DFT results

Compound & Space group & System & Functional & Result \\
\hline
WCo$_{4}$NiSi$_{9}$ & No. 160 & - & GGA-PBEsol & formation energy -0.49 eV/atom \\
K$_{2}$Se$_{5}$ & No. 12 & at 4 GPa & HSE & electron effective mass 0.30 mₑ \\
In$_{5}$AsSb$_{4}$ & No. 160 & - & PET-MAD-S 1.6 (machine-learned potential) & mean atomic volume 33.6 Å³/atom \\
Mg$_{2}$PdAl & No. 123 & - & SevenNet-0 (machine-learned potential) & lowest ω$_{opt}$(Γ) (< 0 if imaginary) 101.8 cm^-1 \\
TaCo3 & P63/mmc & - & HSE & formation energy 0.26 eV/atom \\
GeNb$_{2}$C$_{2}$Sn & No. 119 & - & GGA-PBEsol & mass density 6.435 g/cm^3; mean distance to the closest neighbouring atom 2.169 Å; a-axis lattice constant 3.294 Å; c-axis length 19.08 Å; average of the 2 shortest interatomic distances from the Nb site 2.030 Å \\
Sr$_{2}$TaNO$_{3}$ & No. 71 & +3% biaxial strain in the (001) plane & DFT-LDA & calculated lowest direct bandgap 0.636 eV \\
Zr$_{2}$WAg & No. 123 & - & HSE & DOS within ~0.2 eV of E$_{F}$ 0.589 states/eV per atom; mean magnitude of the group velocity on the Fermi surface 5.484 10⁵ m/s \\
SrPd2GaAl & I-4m2 & - & rSCAN & formation energy -0.71 eV/atom \\
Nb$_{3}$IrPdIn$_{3}$ & No. 174 & - & DFT-LDA & DOS within ~0.2 eV of E$_{F}$ 0.707 states/eV per atom \\
CdSiP2 & I-42d & -2.4% uniaxial strain along [110], other dimensions held & HSE & mean distance to the closest neighbouring atom 2.310 Å; minimum first-shell coordination distance d$_{min}$ of Cd 2.534 Å; largest Cd–ligand distance in the first coordination shell 2.551 Å \\
rhombohedral lithium nitrate & R-3c & uniaxial strain ε = +1.5% along [1-100] & GW (G0W0 from PBE) & calculated lowest direct bandgap 7.171 eV \\